Simulation summary

r2SCAN run on hexagonal Hf-Ti-Ta compound Hf2Ti3Ta (P-6m2) finished: magnetic moment per atom = 0.09 μB/atom
r2SCAN run on SrHg3 (P63/mmc) finished: average volume per atom = 27.3 A^3/atom